Computed values

Formula	Space group	Case	Method	Remark	Result
Li2NbBiO6	R-3	-3% biaxial strain in the (11-20) plane	PET-MAD-S 1.6 (machine-learned potential)	-	elastic strain energy 18.80 meV atom⁻¹; mean biaxial stress (tension positive) -9.307 GPa
BaSrTi2O6	R3m	-0.8% biaxial strain in the (0001) plane	PBE	-	elastic strain energy 1.801 meV atom⁻¹; mean biaxial stress (tension positive) -2.544 GPa
rhombohedral Ga2Al2SbAs3	R3m, rhombohedral	(11-20) in-plane biaxial strain of +4.5%	PBEsol	-	elastic strain energy 38.63 meV atom⁻¹; mean biaxial stress (tension positive) 5.401 GPa
cubic aluminum fluoride	-	(001) in-plane biaxial strain of -3%	vdW-DF-cx	-	elastic strain energy 24.78 meV atom⁻¹; mean biaxial stress (tension positive) -11.80 GPa
GeSn5N8	F-43m	+3% uniaxial strain along [001], other dimensions held	r2SCAN	-	elastic strain energy 9.766 meV atom⁻¹; uniaxial stress (tension positive) 8.440 GPa
orthorhombic ordered Ta1.5Nb0.5O5	Amm2, orthorhombic	-3.6% equibiaxial strain in (001), other strain components zero	PET-OMAD-S+D3(BJ) (machine-learned potential)	-	elastic strain energy 27.85 meV atom⁻¹; mean biaxial stress (tension positive) -7.681 GPa
HfGe2SiO8	Pm	-0.8% biaxial strain in the (001) plane	r2SCAN+rVV10	doubtful: it includes the strain energy of another functional's geometry	elastic strain energy 0.131 meV atom⁻¹
monoclinic ordered Hf0.6Zr0.4N	C2/m, monoclinic	-0.8% uniaxial deformation along [001]	optB88-vdW	doubtful: it includes the strain energy of another functional's geometry	elastic strain energy 1.954 meV atom⁻¹
trigonal indium gallium aluminum nitride In6GaAlN8	P3m1, trigonal	-4.5% uniaxial deformation along [0001]	PET-OMat-S (machine-learned potential)	-	elastic strain energy 18.41 meV atom⁻¹; uniaxial stress (tension positive) -8.476 GPa
rhombohedral lithium nitrate	R-3c, rhombohedral	+1.5% uniaxial deformation along [11-20]	PET-MAD-S 1.6 (machine-learned potential)	-	elastic strain energy 0.639 meV atom⁻¹; uniaxial stress (tension positive) 1.361 GPa
monoclinic NiPt intermetallic	P2, monoclinic	-1.6% uniaxial deformation along [001]	MACE-MPA-0 (machine-learned potential)	-	elastic strain energy 2.409 meV atom⁻¹; uniaxial stress (tension positive) -3.533 GPa
trigonal Al4TeSeS2	P3m1, trigonal	(0001) in-plane biaxial strain of +1%	r2SCAN+D3(BJ)	-	elastic strain energy 1.822 meV atom⁻¹; mean biaxial stress (tension positive) 1.198 GPa
1T-hafnium diselenide	P-3m1, trigonal	strained +1.5% in shear between [11-20] and [0001]	r2SCAN+rVV10	-	elastic strain energy 0.201 meV atom⁻¹; shear stress σs 0.171 GPa
tetragonal Ge2SiN4	I-42d, tetragonal	(001) in-plane biaxial strain of +1%	PBEsol	-	elastic strain energy 1.872 meV atom⁻¹; mean biaxial stress (tension positive) 2.892 GPa
rhombohedral Hf5CN4	R-3m, rhombohedral	(0001) in-plane biaxial strain of -1.5%	SevenNet-0 (machine-learned potential)	-	elastic strain energy 6.119 meV atom⁻¹; mean biaxial stress (tension positive) -5.558 GPa
orthorhombic hafnium titanium vanadium nitride HfTi2V2N5	Immm, orthorhombic	strained +4.5% in shear between [100] and [001]	GFN1-xTB (tight binding)	-	elastic strain energy 1.901 meV atom⁻¹; shear stress σs 1.762 GPa